Computed values

| Formula | Case | Functional | Remark | Result |
|---|---|---|---|---|
| α-cristobalite SiO2(101) with a single-silanol density of 4.9 nm⁻² | band of the bend of OH bonded to Si (mixed with the Si-O stretch of O bonded to Hf and Si; the higher in wavenumber of 2 such; one mode per cell) at the reacting site before the step O-Hf(C5H5)(OH)2* + H2O → O-Hf(OH)3* + CpH (earlier: HfCp(NMe2)3 binds at O-H and loses NMe2 as HNMe2, then H2O replaces the grafted group's NMe2 with OH, releasing HNMe2 (twice)), slab model with a cell area of 1.6 nm² | rev-vdW-DF2 | not checked against measurements | infrared intensity (per cell, field normal to the surface) 90 km/mol |
| adsorbate-free rutile SnO2(110) | band of the Mo-O stretch of O bonded to Mo (one mode per cell) at the reacting site after the step MoO2Cl2 → MoO2Cl* + Cl*, slab model with a cell area of 1.3 nm² | PBEsol | not checked against measurements; the product may have lower forms; rough, from few k-points | infrared intensity (per cell, summed over both in-plane directions) 3.1 km/mol |
| surface-hydroxylated α-Al2O3(0001) with bridge-bonded OH at an areal density of 15.3 nm⁻² | band of the O-H stretch of hydrogen-bonded OH bonded to two Al (the higher in wavenumber of 2 such; one mode per cell) at the reacting site before the step O-H* + O-HfCl3* → (O)2HfCl2* + HCl (earlier: HfCl4 binds at O-H and loses Cl as HCl), slab model with a cell area of 1.4 nm² | PBEsol | not checked against measurements | infrared intensity (per cell, field normal to the surface) 80 km/mol |
| amorphous Si3N4 slab bearing 4.3 NH2 and 4.3 NH per square nanometer of surface | band of the rock of CH3 bonded to Si (the highest in wavenumber of 4 such; 3 modes per cell) at the reacting site after the step N-H* + SiMe3(NMe2) → N-SiMe3* + HNMe2, slab model with a cell area of 1.2 nm² | PBEsol | not checked against measurements; one small patch, and a learned potential made the glass; the product may have lower forms; rough, from few k-points | infrared intensity (per cell, summed over both in-plane directions) 370 km/mol |
| OH/H-terminated Ge(100)-(2×1) (one of each per dimer, all OH on the same side of the dimer row) | band of the bend of OH bonded to Ge (the lower in wavenumber of 2 such; one mode per cell) at the reacting site after the step O-H* + HfCl4 → O-HfCl3* + HCl, slab model with a cell area of 1.3 nm² | r2SCAN+rVV10 | not checked against measurements; the product may have lower forms | infrared intensity (per cell, field normal to the surface) 15 km/mol |
| Si (001) (2×1 phase, H-capped elsewhere) | band of the twist of GeH2 bonded to two Ge (one mode per cell) at the reacting site after the step Ge2H6(g) → Ge2H5* + H* (at the two atoms of one dimer (bare Ge and bare Ge)), slab model with a cell area of 2.4 nm² | rev-vdW-DF2 | not checked against measurements; the product may have lower forms | infrared intensity (per cell, field normal to the surface) 8.9 km/mol |
| m-HfO2(001), aminated, with bridging NH2 and bridging OH densities of 3.8 and 3.8 per nm² respectively | band of the scissor of NH2 bonded to two Hf (one mode per cell) at the reacting site after the step N-H* + MoO2Cl2 → N-MoO2Cl* + HCl, slab model with a cell area of 1.1 nm² | PBEsol | not checked against measurements; the product may have lower forms | infrared intensity (per cell, field normal to the surface) 12 km/mol |
| bare Mo(110) | band of the symmetric Mo-Si stretch of SiH bonded to four Mo (one mode per cell) at the reacting site after the step SiH2Cl* → SiH2* + Cl* (earlier: SiH2Cl2 dissociates at its bond to Cl), 1.1 nm² cell | rev-vdW-DF2 | not checked against measurements; the product may have lower forms | infrared intensity (per cell, field normal to the surface) 1.0 km/mol |
| clean Si0.25Ge0.75(001)-2×1 | band of the bend of SiH bonded to two Ge and Si (2 modes per cell) at the reacting site after the step PH3(g) → PH2* + H* (at the two atoms of one dimer (bare Si and bare Si)), slab model with a cell area of 2.5 nm² | rev-vdW-DF2 | not checked against measurements; the product may have lower forms | infrared intensity (per cell, field normal to the surface) 0.2 km/mol |
| a-InGaZnO4 surface at a coverage of 6.9 OH/nm² | band of the antisymmetric Al-C stretch of CH3 bonded to Al (mixed with the skeletal bend at Al bonded to two C and two O; one mode per cell) at the reacting site after the step O-H* + AlMe3 → O-AlMe2* + CH4, slab model with a cell area of 1.2 nm² | PBEsol | not checked against measurements; one small patch, and a learned potential made the glass; the product may have lower forms; rough, from few k-points | infrared intensity (per cell, summed over both in-plane directions) 180 km/mol |
| bare Ir(111) | band of the bend of CH bonded to two C and Ru (the 5th highest in wavenumber of 6 such; 2 modes per cell) at the reacting site after the step RuCp2 → Ru(C5H5)* + C5H5*, 1.0 nm² cell | r2SCAN+rVV10 | not checked against measurements; the product may have lower forms | infrared intensity (per cell, field normal to the surface) 0.1 km/mol |
| Rh(111) with no preadsorbed species | band of the skeletal bend at C bonded to Ni and O (mixed with the skeletal bend at Ni bonded to three C and three Rh; 2 modes per cell) at the reacting site after the step Ni(CO)4 → Ni(CO)3* + CO*, slab model with a cell area of 1.0 nm² | PBEsol | not checked against measurements; the product may have lower forms | infrared intensity (per cell, field normal to the surface) 0.2 km/mol |
| AlN(10-10) slab with a single H adsorbed on every top-layer N and a single OH on every top-layer Al | band of the Al-O stretch of O bonded to Al and Hf (mixed with the Hf-O stretch of O bonded to Al and Hf; one mode per cell) at the reacting site after the step O-H* + Hf(NMe2)4 → O-Hf(NMe2)3* + HNMe2, slab model with a cell area of 0.9 nm² | PBEsol | not checked against measurements; the product may have lower forms; rough, from few k-points | infrared intensity (per cell, summed over both in-plane directions) 150 km/mol |
| La2O3(0001) (hexagonal, hydroxylated, 10.0 OH/nm²) | band of the O-H stretch of weakly hydrogen-bonded OH bonded to three La (2 modes per cell) at the reacting site after the step O-H* + MoO2Cl2 → O-MoO2Cl* + HCl, slab model with a cell area of 1.2 nm² | PBEsol | not checked against measurements; one of several forms of this termination; the product may have lower forms; rough, from few k-points | infrared intensity (per cell, summed over both in-plane directions) 250 km/mol |
| Ru(0001), with a quarter layer of O in hcp hollows (2×2) | band of the rock of CH3 bonded to Al and Ru (the lower in wavenumber of 2 such; one mode per cell) at the reacting site after the step AlMe3 → AlMe2* + Me*, 1.0 nm² cell | rev-vdW-DF2 | not checked against measurements; the product may have lower forms | infrared intensity (per cell, field normal to the surface) 4.8 km/mol |